Simulation summary

ZrBaKSbO6 (space group P4/nmm), elements: metals; r2SCAN meta-GGA; energy cost of the most favourable interchange of two atoms of different species 0.14 eV
HfTiNb2C4 (space group Cmmm); r2SCAN meta-GGA; magnetic moment per atom 0.00 μ_B/atom